Simulation summary

When Zn on C's site in NbC (Fm-3m) is calculated with r2SCAN meta-GGA, the net Bader charge of zinc is -0.73 e, the local magnetic moment on Zn is 0 μ_B, the trace of the relaxation volume tensor is 9.7 Å3 and the shortest zinc-niobium distance is 2.44 Å.

When a surface Zn atom (bonded to 2 O and 2 F, and to Cl of the adsorbate; 2.6 Å below the adsorbate-free surface's top heavy atom) beside reacted TiCl4 (split into Cl3Ti (on F, O and Zn) and Cl (on Zn)) on wurtzite ZnO(10-10) fluorinated to 11.9 F/nm² (adsorption density 0.75 nm⁻²) is calculated with r2SCAN on r2SCAN+rVV10 geometries (remark: the surface is metastable, as it has a lower form; other products may be lower), the initial-state Bader charge of Zn (no core hole) is 1.36 e and the q_Bader(Zn) with the core hole (hole charge included) is 1.96 e.

When interstitial zinc diffusion in hexagonal MoP (#187) is calculated with r2SCAN meta-GGA, the Bader charge on Zn at the saddle point is 0.12 e, the μ(Zn) at the transition state is 0 μ_B, the relaxation volume ΔV_rel at the transition state is 15.2 Å3, the shortest Zn–P separation in the transition-state geometry is 2.24 Å and the shortest Zn–Mo separation in the transition-state geometry is 2.39 Å.

We ran r2SCAN meta-GGA on a defect pair of a lithium atom occupying a zinc lattice site and a selenium vacancy defect in zinc-blende ZnSe (#216) (charge -1, atom: Zn with 3 Se at 2.52 to 2.60 Å and 2 Zn at 2.97 to 2.98 Å, 1.9 Å from the defect) (remark: the vacancy's electrons may be shared out unevenly) and found that its ground-state partial charge on zinc from Bader analysis is 0.52 e and its change in Zn Bader charge relative to the perfect crystal is -0.28 e.

We ran r2SCAN meta-GGA on an extra Zn atom in amorphous La2O3 (charge 0, mean over cells' lowest sites) (remark: a learned potential made the glass; charge or spin leaves the guest in some cells) and found that its QB(Zn) is 0.47 e and its spin moment of the whole cell (N↑ − N↓) is 0.0 μ_B.

We ran r2SCAN meta-GGA on Zn substituted at the Ru position in non-crystalline Ru80P20 (arithmetic mean over sites) (remark: a learned potential made the glass) and found that its QB(Zn) is 0.38 e, its QTAIM atomic volume of Zn is 11.0 Å3, its magnetic moment of Zn is 0 μ_B and its NN distance around Zn is 2.50 Å.

We ran r2SCAN meta-GGA on interstitial zinc diffusion in cubic W (#223) and found that its Bader charge on Zn at the saddle point is -0.52 e, its μ(Zn) at the transition state is 0 μ_B, its relaxation volume ΔV_rel at the transition state is 18.0 Å3 and its shortest Zn–W separation in the transition-state geometry is 2.17 Å.